r2SCAN gives aluminum nitride (Fm-3m, #225) a calculated E<sub>gap</sub> of 5.4 eV. When AlN (hexagonal) is measured, the band gap is 6.2 eV (300 K, direct).
HSE06 predicts that aluminum chloride (C2/m, #12) (+2% biaxial strain in the (001) plane, other dimensions held) has a calculated E<sub>gap</sub> of 6.6 eV.
HSE06@PBE gives ordered In<sub>0.5</sub>Al<sub>0.5</sub>N (P3m1, #156) (-1% biaxial strain in the (10-10) plane) a calculated E<sub>gap</sub> of 2.1 eV. When In0.5Al0.5N (alloy, wurtzite, P63mc) is measured, the optical gap is 2.56 eV (film, sputtered on sapphire, degenerate n-type 10^20-10^21 cm-3, Burstein-Moss shifted).
HSE06@PBE gives WSe3 (P4/mbm) (-1.5% biaxial strain in the (001) plane) (remark: doubtful: the step to a band edge, which was taken from another method's bands, may not hold here) a calculated E<sub>gap</sub> of 0.8 eV.